Compound; Space group; Method; Result
C16H24N6O8; P-1; r²SCAN+rVV10; hole effective mass along a direction 6° from [1−10] 7.8 m_0
RuHgKCl6; P312, #149; r²SCAN+rVV10; m_e* 4.20 m_0
Ni3Y5; P63/mcm, #193; r2SCAN meta-GGA; magnetic moment 0.00 μ_B/atom
1T-VS2; -; r²SCAN+rVV10; theoretical electronic band gap 0.00 eV
AgPt3B; Imm2, #44; r2SCAN meta-GGA; DOS at E_F with SOC 0.33 per eV per atom
SnCr3Na3Se8; R-3m, #166; r2SCAN meta-GGA; "minimum chromium–selenium bond distance d_min 2.57 angstrom; minimum tin–selenium bond distance d_min 2.69 angstrom; minimum sodium–selenium bond distance d_min 2.99 angstrom"
V3ZnO7; P-1, #2; r²SCAN+U; "stiffness matrix element C44 48.9 GPa; stiffness matrix element C55 46.5 GPa; stiffness matrix element C66 62.1 GPa; stiffness matrix element C14 15.4 GPa; stiffness matrix element C15 -17.2 GPa; stiffness matrix element C16 -31.3 GPa"
Cu5Pd2Rh; I4/mmm, #139; r2SCAN meta-GGA; "average atomic basin volume of rhodium from Bader analysis 15.4 Å^3; average atomic basin volume of palladium from Bader analysis 15.6 Å^3; average atomic basin volume of copper from Bader analysis 11.0 Å^3"
Mn8Ca5Sr3O24; P4/mmm, #123; r²SCAN+U; "highest spin moment in any atom-centred sphere 2.49 Bohr magnetons; energy of the lowest competing magnetic order relative to the lowest altermagnetic order -5.6 meV per magnetic atom"
Ga3Cu2Pd; Pmc21, #26; r2SCAN meta-GGA; "stiffness matrix element C44 43.7 GPa; stiffness matrix element C55 71.8 GPa; stiffness matrix element C66 69.8 GPa"
NH6VP2O6; Cmc21, #36; HSE06 hybrid DFT; theoretical smallest valence-to-conduction band separation at the same k-point 3.29 eV
Pt4Pd3Ta2; C2/m, #12; r2SCAN meta-GGA; mean atomic volume 15.4 Å3/atom